Calculated properties

## bare Ru(0001) versus amorphous HfO2 with 6.7 OH per nm², initial uptake of (cyclopentadienyl)tris(dimethylamido)hafnium after the inhibitor bis(dimethylamino)dimethylsilane (100 Pa; a layer with a one-molecule gap in each cell wherever it stays), precursor at 10 Pa
transition-state theory on optB88-vdW//r2SCAN+rVV10 (no better than guessing on published processes) results
remark: r2SCAN+rVV10 missed its lab check on sticking probabilities; first steps on ideal surfaces, not a film's selectivity; one patch of a glass that a learned potential made; this approach missed its lab check on selectivity; uptake on HfO2 is rough; uptake on Ru(0001) may be too high
log10 uptake rate on Ru(0001) minus log10 uptake rate on HfO2 at 150 °C: 0.0
log10 uptake rate on Ru(0001) minus log10 uptake rate on HfO2 at 250 °C: 0.5
log10 uptake rate on Ru(0001) minus log10 uptake rate on HfO2 at 350 °C: 1.1